Calculated properties

According to PBE, PrNi6Zn6 in Immm, No. 71 has a V/N of 13.9 Å³ per atom.

According to PBEsol, corundum-type Rh2O3 has a wavenumber of the lowest-lying optical phonon at the Brillouin zone centre (negative if imaginary) of 195.1 cm⁻¹.

At the PBE level, NiZnSn8 in C222 shows a V/N of 24.9 Å³ per atom.

At the PBE level, MgIr2O4 in Fd-3m, No. 227 (+3% (001) biaxial strain) shows a wavenumber of the lowest-lying optical phonon at the Brillouin zone centre (negative if imaginary) of 125.0 cm⁻¹.

In experiments on unstrained AlCo (B2, Pm-3m), the Young's modulus is 300 GPa (250 K). At the PBEsol level, AlCo in Pm-3m (on the lattice of SiCo) shows an electronic density of states near the Fermi level (within about 0.2 eV) of 0.379 states/eV per atom, a Voigt–Reuss–Hill shear modulus of 158.2 GPa, a Hill Young's modulus EH of 395.7 GPa, an elastic stiffness c11 of 423.9 GPa, an elastic stiffness c12 of 184.9 GPa and an elastic stiffness c44 of 190.9 GPa.

According to PET-MAD-S 1.6 (machine-learned potential), ordered Ge0.875Sn0.125 in P3m1, No. 156 has a V/N of 24.6 Å³ per atom.

According to PBE, CsInMoS4 in F-43m, No. 216 has a calculated band gap Eg of 1.00 eV.

At the revPBE level, ordered Ta0.5Nb0.5Fe2In in R-3m, No. 166 (-1.2% (0001) biaxial strain) (remark: doubtful) shows an electronic density of states near the Fermi level (within about 0.2 eV) of 0.222 states/eV per atom.

At the HSE06 level, Pb2HfSnO6 in Pmm2, No. 25 shows a calculated minimum direct band gap of 3.824 eV.

Experiment gives Al3Ni2 (P-3m1) a formation enthalpy of -282.6 kJ/mol (δ). At the PBE level, delta-Al3Ni2 in P-3m1, No. 164 shows an enthalpy of formation of -0.62 eV per atom.

According to PBE, a sheet of MoSeTe (in-plane strain: +4.8%, biaxial) (remark: doubtful) has an E_vac − E_VBM of 5.38 eV.

According to PBE, FeNi3B4 in Cm has an electronic density of states near the Fermi level (within about 0.2 eV) of 0.376 states/eV per atom, a DOS spin polarization near EF of 21.80 % and a highest spin magnetic moment among all atomic sites of 0.464 Bohr magnetons.